Simulation summary

## Si–Si bond cleavage by HF in water at the (100)-like SiH$_2$-Si edge site of the H-terminated Si10 cage cluster, reactants plus 3 explicit H2O, etchant conc. 1 M, direct non-adduct route
r2SCAN-D4/SMD//B3LYP-D4 results
remark: this method missed its lab check
Gibbs energy of activation at 25 °C taken as the largest increase from the reactants or any preceding minimum: 106.6 kJ mol⁻¹
log10 of the Eyring rate constant per bond (s⁻¹) at 25 °C and 1 M etchant: -5.9

## a 4-atom Pt cluster on bare wurtzite ZnO(10-10), unreacted with the surface
HSE06+D3(BJ)//r2SCAN+rVV10 results
remark: the same calculation in r2SCAN+rVV10 missed its lab check; rests on an intact structure that is metastable against reacting with the surface; the flat form isn't level
energy of the heaped or upright form less the flat-lying form: -0.21 eV

## the gas-phase reaction GeCl4(NHMe2) → GeCl4 + HNMe2
PBE0-D3(BJ) results
d(Ge-N) to the leaving ligand in the reactant: 2.244 angstrom
total Wiberg-Mayer bond order to the dissociating ligand: 0.37
relaxed force constant of the bond that breaks: 44 N/m
q$_{Bader}$(LG), reactant (LG = leaving group): 0.16 e
D$_e$ (frozen fragment geometries): 129 kJ mol⁻¹

## F_O in amorphous In-Ga-Zn-O (In:Ga:Zn = 4:2:3), relative to half a molecule each of F$_2$ and O$_2$, electron chemical potential at the CBM, O site with original nearest neighbours Ga at 1.89, 1.92 Å and In at 2.29, 2.30 Å
hybrid DFT (HSE06) results
remark: a learned potential made the glass; not checked against measurements; one site in one model
E$_f$ (q = +1): -0.84 eV
E$_f$ (q = -1): 1.29 eV

## N_O in amorphous In-Ga-Zn-O (In:Ga:Zn = 5:1:6), charge +1, as N bonded to an O, with O bonded to Zn at 2.03 Å, In at 2.13 Å, In at 2.54 Å, and N bonded to Zn at 1.97 Å, In at 2.13 Å, In at 2.26 Å
DFT (r2SCAN) results
remark: a learned potential made the glass
d_O-N: 1.508 angstrom
highest harmonic frequency from a partial Hessian of the defect atoms only: 790 cm^-1
net charge on that O (Bader partitioning): -0.89 e
net charge on that N (Bader partitioning): -0.82 e

## aqueous cleavage of the Si-N bond of Si(NHSiH3)2F-NHSiH3 (a cluster model of silicon nitride) by H2O2 (keeping its O-O bond), associative pathway, 3 additional explicit waters, etchant concentration 1 mol/L
ωB97M-V/SMD//B3LYP-D4 results
remark: this method missed its lab check
Gibbs free energy of association of the separated reactants into the reactant complex at 25 °C: 30.8 kJ mol⁻¹
ΔG for forming the first intermediate, an adduct, from the separate reactants at 25 °C: 70.9 kJ mol⁻¹
ΔG(IM2) relative to isolated reactants (adduct, T = 25 °C): 28.7 kJ mol⁻¹
ΔG(INT3, adduct) vs. separated reactants at 25 °C: 27.0 kJ mol⁻¹
Gibbs free energy of TS3 (Si-N bond cleavage) relative to the separated reactants at 25 °C: 40.2 kJ mol⁻¹
G$_{rel}$ of the product complex (25 °C, reference: infinitely separated reactants): -1.3 kJ mol⁻¹

## nickel monoaluminide (Pm$\bar{3}$m), freestanding 0.74 nm thick membrane with (111) surface orientation, made, 9 atomic layers, Al-terminated on both sides, ordered O adlayer of 7.1 atoms/nm² on the top surface, T = 300 K, transport along [10$\bar{1}$]
DFT (r2SCAN) results
remark: not checked against measurements
ballistic conductance normalised to width: 4.44 G₀/nm
Sharvin conductance per unit area: 0.463 ×10¹⁵ S/m²
per-area ballistic conductance ratio (G/A)/(G/A)_bulk: 0.450
conductivity relative to bulk at the same constant relaxation time: 0.360
G$_{bal}$/G$_{bal}$,clean along the same crystal direction: 0.482

## 5-layer stack of MoS2 in AbA BcB AbA BaB CbC stacking, stacking notation starts at the bottom, capitals mark anions
r2SCAN+rVV10 results
remark: not checked against measurements
calculated electronic band gap: 1.06 eV

## the aqueous cleavage of the Si-N bond of Si(NH2)2F-NHSiH3 (a cluster model of silicon nitride) by water (helped by H2PO4⁻), 3 further explicit waters, etchant at 1 mol/L, associative path
ωB97M-V/SMD//B3LYP-D4 results
remark: this method missed its lab check
electronic energy of the adduct (third intermediate) referenced to the infinitely separated reactants: -95.2 kJ mol⁻¹
electronic energy of the 4th TS (H is transferred) minus the sum of the electronic energies of the isolated reactants: -83.0 kJ mol⁻¹
electronic energy change from the separate reactants to the fourth intermediate (adduct): -99.7 kJ mol⁻¹
electronic energy of the fifth transition state relative to the separated reactants (Si-O forms): -83.9 kJ/mol
electronic energy of the fifth intermediate (adduct) relative to the separated reactants: -99.2 kJ mol⁻¹
electronic energy of the sixth transition state relative to the separated reactants (H transfer): -96.9 kJ/mol

## a-InGaZnO$_4$ at a low density of 4.75 g/cm³, Zn atom (bonded to 4 O at 1.95 to 2.07 Å), non-defective cell, melt-quench realization 3
LAK on r2SCAN geometries results
remark: such values missed their lab check; a learned potential made the glass
QCC C_Q for Zn-67: 19.0 MHz

## O-deficient site (V_O) with added F close to the a-Al$_2$O$_3$/a-In$_3$GaZn$_2$O$_8$ interface, distance from interface 1 into the amorphous In$_3$GaZn$_2$O$_8$: 1.3 Å
DFT (r2SCAN) results
remark: one site in one model; a nearby site is lower; a lower state of another sort isn't counted; a lower structure may be missing; not checked against measurements
energy of reaction for passivation, atoms referenced to F$_2$ molecules, Fermi energy at midgap of a-In$_3$GaZn$_2$O$_8$ (negative = exothermic): -3.69 eV
DFT reaction energy of HF passivation with 1/2 H$_2$ by-product, E$_F$ at mid-gap in amorphous In$_3$GaZn$_2$O$_8$ (negative values exothermic): -0.88 eV

## Si(100)-(2×1), with one H on each dimer atom, after replacing 0.8 H per nm² by F, removal of one surface atom as SiF(g), 1.18 nm² cell
r2SCAN+rVV10 results
remark: not checked against measurements; an upper bound
energy required for removal at the least strongly held site found, any ligands being taken from the surface: 6.26 eV

## amorphous In-Ga-Zn oxide (In:Ga:Zn = 4:1:1), O atom (bonded to 3 In and 1 Zn at 2.07 to 2.34 Å), defect-free, quenched sample 4
DFT (r2SCAN) results
remark: such values missed their lab check; a learned potential made the glass; the sign means little, as η is near 1
NQCC C_Q for ¹⁷O: 3.62 MHz
quadrupolar asymmetry parameter η$_Q$: 0.90

## titanium disilicide (Fddd), V_Si–H complex
DFT (r2SCAN) results
remark: not checked against measurements
common logarithm of the vacancy content per matrix atom that puts half of the H in H–vacancy complexes at 100 °C: -10.9
common logarithm of the vacancy content per matrix atom that puts half of the H in H–vacancy complexes at 400 °C: -6.1
common logarithm of the vacancy content per matrix atom that puts half of the H in H–vacancy complexes at 800 °C: -3.9

## InP (F-43m), in shear on (001) along [110], other stresses relaxed
DFT (r2SCAN) results
τ$_{true}$(γ = 21%): 8.36 GPa
τ$_{true}$(γ = 24.5%): 9.19 GPa
τ$_{true}$(γ = 28%): 9.77 GPa
τ$_{true}$(γ = 31.5%): 10.0 GPa
τ$_{true}$(γ = 35%): 9.91 GPa
τ$_{true}$(γ = 38.5%): 8.75 GPa

## one W adatom on W(110) with substitutional Ti at x = 0.25 in the first atomic layer
r2SCAN+rVV10 results
remark: the added element's arrangement is assumed
d$_{TS}$(ad–W), shortest, lowest-barrier hop: 2.36 angstrom
adatom z coordinate at the saddle point of the easiest hop, with the clean surface's topmost atom at z = 0: 1.75 angstrom
Bader partial charge at the lowest-barrier hop's transition state: -0.34 e
magnitude of the adatom's Hirshfeld spin moment at the transition state of the lowest-barrier hop: 0.00 μ_B

## cyclo[CCCH$_2$CH$_2$CCCH$_2$CH](ads) → CCH$_2$CH$_2$CCCH$_2$CHC(ads) on Ru(0001)
RPBE//rev-vdW-DF2 results
remark: not checked against measurements
ΔE of reaction with adsorbates at infinite separation: -1.09 eV

## isolated neutral Nb–Cd atom pair, lowest state found, head-on (180° c.m. scattering), c.m. energies
scalar-relativistic PBE0 results
remark: not checked against measurements
distance of closest approach at 1000 eV: 0.694 angstrom
distance of closest approach at 3000 eV: 0.491 angstrom

## Pt$_5$P$_2$ (C2/c)
r2SCAN+rVV10//rev-vdW-DF2 results
remark: not checked against measurements
harmonic Gibbs free energy of formation at 200 °C from solid Pt and black phosphorus: -0.430 eV atom⁻¹
harmonic Gibbs free energy of formation at 300 °C from solid Pt and black phosphorus: -0.429 eV atom⁻¹
harmonic Gibbs free energy of formation at 400 °C from solid Pt and black phosphorus: -0.428 eV atom⁻¹

## the reaction SiFN(CH3)2* → SiN(CH3)2* + F* on Si-terminated CoSi2(111)
RPBE//rev-vdW-DF2 results
remark: not checked against measurements
ΔE of reaction with adsorbates at infinite separation: 0.01 eV

## amorphous oxide with a metal composition of In:Ga:Zn = 1:1:2, O atom (bonded to 1 In, 1 Ga and 2 Zn; 3.15 Å from the defect) at interstitial H (charge -1; as H on metal; nearest metals Zn at 1.7 Å, Zn at 1.7 Å, Zn at 2.7 Å, In at 2.9 Å and Zn at 3.0 Å)
HSE06 on r2SCAN geometries results
remark: such values missed their lab check; a learned potential made the glass; usually not the lowest form at this charge
NQCC C_Q for ¹⁷O: -4.39 MHz

## 2-atom ruthenium nucleus on the surface of monolayer WSe$_2$, most stable horizontal arrangement
r2SCAN+rVV10 results
remark: the flat form isn't level
d$_{min}$(Ru-Ru) in the cluster: 2.30 angstrom
shortest interatomic distance to Se in the surface: 2.33 angstrom
total Bader charge of the cluster: 0.32 e
net Hirshfeld spin moment of the cluster: 3.5 μ_B
E$_{adh}$, frozen free-cluster reference (positive = bound): 2.24 eV

## InGaZnO4 (R3m) with Ge on 11.1% of the Zn sites (1.4×10²¹ cm⁻³), crystal with Ga and Zn in separate layers, periodic array of neutral dopants, at the undoped r2SCAN lattice, no spin-orbit coupling
HSE06 on r2SCAN geometries results
remark: not checked against measurements
E$_F$ relative to the CB edge (undoped host, rigid bands, equal number of added electrons): 1.896 eV
DOS(E$_F$) of the pristine host under equivalent rigid-band electron doping: 3e+21 per eV per cm³

## a-HfO$_2$ (6.7 OH/nm²), reaction O-[C6H11]* + Hf(NMe2)4 → O-Hf(NMe2)3* + [C6H11]NMe2 (Hf(NMe2)4 = tetrakis(dimethylamido)hafnium) at a full inhibitor layer of 3-hexyne (bound by hexyne + H* → C6H11*; 2.5 per nm²), less one molecule per cell,, 1.19 nm² surface unit cell
ωB97M-V//r2SCAN+rVV10 results
remark: not checked against measurements; one patch of a glass that a learned potential made; the separated products may be too high
energy of the separated products relative to the separated reactants: -1.07 eV

## amorphous oxide with a metal composition of In:Ga:Zn = 1:3:6, Zn atom (neighbours O at 1.86, 1.90, 1.92 and 2.28 Å; nearest metal Zn at 2.89 Å; 2.9 Å from the defect) at interstitial H (charge 0; as H on metal; nearest metals Zn at 1.8 Å, Ga at 2.8 Å, Zn at 2.9 Å, Zn at 3.0 Å and Zn at 3.2 Å)
LAK on r2SCAN geometries results
remark: a learned potential made the glass; the structure isn't a minimum in HSE06; this form is never the stable one in HSE06
site-projected s spin magnetisation (PAW sphere): -0.001 electrons
spin-up minus spin-down p occupancy of the atom's PAW sphere: -0.002 electrons
d-projected spin population within the atomic PAW sphere: 0.000 electrons

## dissociation of adsorbed BH$_2$F into adsorbed BHF and H on Mo(111)
rev-vdW-DF2 results
remark: not checked against measurements
ΔE of reaction with adsorbates at infinite separation: -0.14 eV

## gaseous SiMeBr2, name: dibromo(methyl)silicon
binary-encounter-Bethe (BEB) theory on Hartree-Fock orbitals with an ωB97M-V threshold results
remark: not checked against measurements
electron-impact total ionization cross section (TICS) at 70 eV: 13.7 Å²
electron-impact total ionization cross section (TICS) at 100 eV: 12.9 Å²
electron-impact total ionization cross section (TICS) at 200 eV: 9.69 Å²
electron-impact total ionization cross section (TICS) at 500 eV: 5.44 Å²
electron-impact total ionization cross section (TICS) at 1000 eV: 3.23 Å²

## TiN (100), bare, reaction [C4H9S]* + WF6 → F* + [C4H9S]WF5 at a full inhibitor layer of butanethiol (bound by BuSH → C4H9S* + ½ H2; 5.6 per nm²), less one molecule per cell,, surface cell area 1.78 nm², p = 10 Pa
transition-state theory on r2SCAN+rVV10 results
remark: not checked against measurements; an unconfirmed saddle; the reference layer relaxed to a lower form; with estimated vibrations
Arrhenius activation energy of the surface reaction starting from the adsorbed state at 400 °C: 0.19 eV
log10(A / s⁻¹) for the reaction from the adsorbed state at 400 °C: 10.9
log k (base 10, k in s⁻¹) for the surface reaction from the adsorbed state at 400 °C: 9.5
log10 of the reaction probability per impingement at T = 400 °C: -2.5

## the reaction Ir(CH2CHCH2)3* + O* → Ir(CH2CHCH2)2(CH2CHCH)* + OH* on Ir(111)
harmonic transition-state theory on RPBE//rev-vdW-DF2 results
log10 of the forward rate constant in site⁻¹ s⁻¹ at 200 °C and unit coverages: 3.2
log10 of the forward rate constant in site⁻¹ s⁻¹ at 300 °C and unit coverages: 5.0
log10 of the forward rate constant in site⁻¹ s⁻¹ at 400 °C and unit coverages: 6.2
common logarithm of the rate constant of the back reaction in s⁻¹ per site, at 300 °C and unit coverages: -4.8

## clean RuAl(110) slab, surface Al atom (bonded to 6 Ru and 4 Al, and to 2 C and Ru of the adsorbate; 0.1 Å below the adsorbate-free surface's top heavy atom) beside reacted tricarbonyl(2,3-dimethylbutadiene)ruthenium (split into C8H10O2Ru (on Al and Ru) and CO (on Ru)), surface coverage 1.00 nm⁻²
PBEsol ΔSCF on r2SCAN+rVV10 geometries results
remark: its lab check passed, but had no case like this; its calibration, in a metal, may not carry over; other products may be lower
Al 2p3/2 core-level binding energy relative to E$_F$ (calibrated against one experimental peak): 72.28 eV

## InAl7N8 (Cm), Be on Al's site, an ordered alloy, on the 4b site with 4 N neighbours at a mean 1.89 Å
DD-RSH-CAM results
remark: a lower state may be missing; this method missed its lab check on levels
full width at half maximum of the emission band at 300 K for electron capture at charge 0: 0.71 eV

## TiGeSb (P4/nmm), r2SCAN-optimized geometry
r2SCAN + Boltzmann transport with a constant mean free path results
remark: this method missed its lab check; a component's sign depends on the scattering that is assumed; so anisotropic that a polycrystal's value can lie far from the mean
low-field Hall coefficient R$_0$ for H ∥ a at T = 295 K: 3.08 ×10⁻¹⁰ m³/C
295 K low-field ordinary Hall coefficient (B along c, electrons negative, holes positive): 3.50 ×10⁻¹⁰ m³/C
ordinary R$_H$ at 295 K (low-field limit, directional average, negative if electron-like): 3.22 ×10⁻¹⁰ m³/C